Task: estimate the HSE06 result for a Ga_Al center (10-fold site) in orthorhombic LaAl in Cmcm, no. 63 (1 out of 16).
Answer: substitution energy -0.40 eV